DFT results

Compound  Space group  Functional  Result
K3Ca4F12  Im-3  r²SCAN  quadrupole coupling size (Ca) 2.09 MHz; highest NQR line (Ca) 0.448 MHz; field gradient Vzz (F) -0.99 ×10²¹ V/m²; field gradient's asymmetry (F) 0.28
Rb2LiAlAs2  Ibam  r²SCAN+rVV10  electrons per atom (filled shells, Rb 4p) 6.0; band centre from the valence band top (filled shells, Rb 4p) -11.96 eV; electrons per atom (filled shells, Al 3p) 1.9; electrons per atom (filled shells, As 4s) 1.6; band centre from the valence band top (filled shells, As 4s) -9.69 eV; electrons per atom (filled shells, As 4p) 4.4